Calculated properties

Lu2RuSnO7 in Fd-3m, random alloy by HSE06 hybrid DFT → calculated E_gap 2.19 eV